{"formula": "Ti3N2", "sg": "R-3c", "xc": "r²SCAN", "defect-free London length λL calculated with r2SCAN, including the spin-orbit correction if any [nm]": 79, "clean-limit coherence length [nm]": 973, "λ⟨ω²⟩ (r2SCAN, with any SOC correction) [meV²]": 569, "Allen-Dynes logarithmic average frequency ωln (r2SCAN, any SOC correction included) [meV]": 32.9}
{"formula": "Ni8BaP4", "sg": "#87", "xc": "r²SCAN", "defect-free London length λL calculated with r2SCAN, including the spin-orbit correction if any [nm]": 79, "coherence length ξ of the defect-free superconductor from r2SCAN, with any correction for spin-orbit interaction [nm]": 1441, "electron–phonon coupling constant times mean square phonon energy [meV²]": 224, "Allen-Dynes logarithmic average frequency ωln (r2SCAN, any SOC correction included) [meV]": 19.6}
{"formula": "Ba2CdGa7", "sg": "P-4m2", "xc": "r²SCAN", "defect-free London length λL calculated with r2SCAN, including the spin-orbit correction if any [nm]": 59, "coherence length ξ of the defect-free superconductor from r2SCAN, with any correction for spin-orbit interaction [nm]": 5587, "λ⟨ω²⟩ (r2SCAN, with any SOC correction) [meV²]": 79, "logarithmic average phonon frequency ω_log [meV]": 12.1}
{"formula": "Al3Pd2Sm", "sg": "#191", "xc": "r²SCAN", "defect-free London length λL calculated with r2SCAN, including the spin-orbit correction if any [nm]": 43, "coherence length ξ of the defect-free superconductor from r2SCAN, with any correction for spin-orbit interaction [nm]": 1629, "electron–phonon coupling constant times mean square phonon energy [meV²]": 169.3, "Allen-Dynes logarithmic average frequency ωln (r2SCAN, any SOC correction included) [meV]": 16.0}
{"formula": "GaZrCu2", "sg": "#194", "xc": "r²SCAN", "defect-free London length λL calculated with r2SCAN, including the spin-orbit correction if any [nm]": 62, "coherence length ξ of the defect-free superconductor from r2SCAN, with any correction for spin-orbit interaction [nm]": 844, "λ⟨ω²⟩ (r2SCAN, with any SOC correction) [meV²]": 119, "Allen-Dynes logarithmic average frequency ωln (r2SCAN, any SOC correction included) [meV]": 14.0}
{"formula": "Rh7Zr4Si6", "sg": "#229", "xc": "r²SCAN", "defect-free London length λL calculated with r2SCAN, including the spin-orbit correction if any [nm]": 114, "coherence length ξ of the defect-free superconductor from r2SCAN, with any correction for spin-orbit interaction [nm]": 1148, "λ⟨ω²⟩ (r2SCAN, with any SOC correction) [meV²]": 192, "logarithmic average phonon frequency ω_log [meV]": 17.8}
{"formula": "Ag3MgY4", "sg": "#47", "xc": "r²SCAN", "defect-free London length λL calculated with r2SCAN, including the spin-orbit correction if any [nm]": 70, "coherence length ξ of the defect-free superconductor from r2SCAN, with any correction for spin-orbit interaction [nm]": 596, "λ⟨ω²⟩ (r2SCAN, with any SOC correction) [meV²]": 91, "Allen-Dynes logarithmic average frequency ωln (r2SCAN, any SOC correction included) [meV]": 10.1, "Jd (clean limit) [MA/cm²]": 3.5}
{"formula": "Li2BaMg10", "sg": "Fmmm", "xc": "r²SCAN", "defect-free London length λL calculated with r2SCAN, including the spin-orbit correction if any [nm]": 55, "coherence length ξ of the defect-free superconductor from r2SCAN, with any correction for spin-orbit interaction [nm]": 2459, "λ⟨ω²⟩ (r2SCAN, with any SOC correction) [meV²]": 154, "Allen-Dynes logarithmic average frequency ωln (r2SCAN, any SOC correction included) [meV]": 15.4, "thermodynamic critical field Hc at 0 K [mT]": 2}